Simulation summary

Calculations on ordered InP0.875As0.125 (#146) with MACE-MPA-0 (machine-learned potential) yield a lowest optical-branch frequency at the BZ center (negative for an imaginary mode) of 53.88 cm⁻¹.

Calculations on the yttrium scandium indium nitride YSc6InN8 (#12) with SevenNet-0 (machine-learned potential) yield a lowest optical-branch frequency at the BZ center (negative for an imaginary mode) of 125.0 cm⁻¹.